Calculated properties

[DFT (r2SCAN)] BaSi₂ (barium disilicide) (space group P6/mmm, No. 191): DOS within ~0.4 eV of EF = 0.517 states/eV per atom
[hybrid DFT (HSE06)] Mg2ScZn (space group I4/mmm), Ta substituting for Sc, 1 in 10: DOS within ~0.4 eV of EF = 0.371 states/eV per atom